First-principles data

At the r²SCAN+rVV10 with HSE06 band edges level, cesium tellurium bromide (111) [Fm-3m] on a germanium(111) [Fd-3m] substrate shows a valence band offset of the film with respect to the substrate of -1.62 eV and a conduction band offset of the film with respect to the substrate of 0.15 eV.
At the DFT (r2SCAN) level, a-Si0.7Nd0.3O1.85 on gallium nitride (remark: a learned potential made the glass) shows a dielectric film density of 3.739 g/cm³ and an ε∞ of the gate dielectric of 2.708.